{"formula": "YAlO3", "sg": "P63cm", "case": "(21-30) surface", "xc": "DFT-r2SCAN", "surface energy γ [J/m2]": 0.98}
{"formula": "Ag2Ga2Se3S", "sg": "C2", "case": "(110) surface", "xc": "r2SCAN+rVV10", "surface energy γ [J/m2]": 0.52}
{"formula": "PbLa₂Te(110) slab", "sg": "P4/mmm", "xc": "r2SCAN+rVV10", "surface energy γ [J/m2]": 0.67}
{"formula": "ordered Hg₀.₂Cd₀.₈Te(112̄0) slab", "sg": "R3m", "xc": "DFT-r2SCAN", "surface energy γ [J/m2]": 0.25}
{"formula": "Pd₃W(101) slab", "sg": "I4/mmm", "xc": "DFT-r2SCAN", "surface energy γ [J/m2]": 2.33}
{"formula": "AlKSb₄(001) slab", "sg": "Pnma", "xc": "r2SCAN+rVV10", "remark": "may be polar", "surface energy γ [J/m2]": 0.57}
{"formula": "In₂TeS₂(103) slab", "sg": "I4₁md", "xc": "DFT-r2SCAN", "surface energy γ [J/m2]": 0.49}
{"formula": "CuPrGe₂(001) slab", "sg": "Cmcm", "xc": "r2SCAN+rVV10", "surface energy γ [J/m2]": 1.15}
{"formula": "Bi₂NiZr₆(213̄0) slab", "sg": "P6̄2m", "case": "spin-paired calculation", "xc": "DFT-r2SCAN", "surface energy γ [J/m2]": 1.47}
{"formula": "BaCuSn2", "sg": "Cmcm", "case": "(100) surface", "xc": "DFT-r2SCAN", "surface energy γ [J/m2]": 0.69}
{"formula": "Ta₂MgN₃(112̄1) slab", "sg": "P6₃/mcm", "xc": "DFT-r2SCAN", "surface energy γ [J/m2]": 2.64}
{"formula": "IrMn₃Hf₂(101̄4) slab", "sg": "R3̄m", "xc": "DFT-r2SCAN", "surface energy γ [J/m2]": 2.30}
{"formula": "Hg₃Tl₂Te₄(111) slab", "sg": "C2/c", "xc": "r2SCAN+rVV10", "surface energy γ [J/m2]": 0.32}
{"formula": "FeTlSe₂(001) slab", "sg": "C2/m", "xc": "DFT-r2SCAN", "surface energy γ [J/m2]": 0.10}
{"formula": "CrHg₇Cs₈H₈F₄₈(021) slab", "sg": "Cm", "xc": "DFT-r2SCAN", "remark": "perhaps lowered by a distortion", "surface energy γ [J/m2]": 0.16}
{"formula": "Cd₇Hg₈MgO₁₆(010) slab", "sg": "C2/m", "xc": "DFT-r2SCAN", "surface energy γ [J/m2]": 0.54}
{"formula": "Bi₇Ni₈CoY₈(210) slab", "sg": "F4̄3m", "xc": "DFT-r2SCAN", "surface energy γ [J/m2]": 1.22}
{"formula": "Ga₂MgSiN₄(110) slab", "sg": "Pmn2₁", "xc": "DFT-PBEsol", "surface energy γ [J/m2]": 1.71}
{"formula": "ordered Sn₀.₀₆₂₅Si₀.₉₃₇₅F₄(100) slab", "sg": "P4̄3m", "xc": "r2SCAN+rVV10", "surface energy γ [J/m2]": 0.12}
{"formula": "CrHfSi(210) slab", "sg": "Pnma", "xc": "DFT-r2SCAN", "surface energy γ [J/m2]": 1.99}
{"formula": "GaNaTe₂(110) slab", "sg": "I4/mcm", "xc": "r2SCAN+rVV10", "surface energy γ [J/m2]": 0.29}
{"formula": "ZnMgTeSe(011̄8) slab", "sg": "R3m", "xc": "r2SCAN+rVV10", "surface energy γ [J/m2]": 0.51}
{"formula": "Sn₃Au₈Sr₃(110) slab", "sg": "Pnnm", "xc": "DFT-r2SCAN", "surface energy γ [J/m2]": 0.69}
{"formula": "Rh₅Fe₁₁(210) slab", "sg": "P4/mmm", "xc": "DFT-r2SCAN", "surface energy γ [J/m2]": 2.55}
{"formula": "BaLi₂Te₂(116) slab", "sg": "I4/mmm", "xc": "DFT-r2SCAN", "surface energy γ [J/m2]": 0.40}
{"formula": "In₄SiS₄(100) slab", "sg": "Pa3̄", "xc": "DFT-r2SCAN", "remark": "may be polar", "surface energy γ [J/m2]": 0.69}
{"formula": "GaIrLi(112̄2) slab", "sg": "P6₃/mmc", "xc": "DFT-r2SCAN", "surface energy γ [J/m2]": 1.31}
{"formula": "LiMgVO4", "sg": "Cmcm", "case": "(100) surface", "xc": "DFT-r2SCAN", "surface energy γ [J/m2]": 0.89}
{"formula": "In₂CdCo(001) slab", "sg": "P4₂/mnm", "case": "spin-paired calculation", "xc": "RPBE", "surface energy γ [J/m2]": 0.74}
{"formula": "Lu4Al2O9", "sg": "P21/c", "case": "(011) surface", "xc": "DFT-r2SCAN", "surface energy γ [J/m2]": 1.49}
{"formula": "AlGaCu₂Se₂S₂(201̄) slab", "sg": "C2", "xc": "DFT-r2SCAN", "surface energy γ [J/m2]": 0.51}
{"formula": "NiMo₃(221) slab", "sg": "Pm3̄n", "case": "spin-paired calculation", "xc": "DFT-r2SCAN", "surface energy γ [J/m2]": 2.98}